monoclinic Au2Cu2Pd [C2/m] / r2SCAN (remark: doubtful) / PdCu4–PdAu4 mixing energy (I4/m endmembers as reference): -18.18 meV atom⁻¹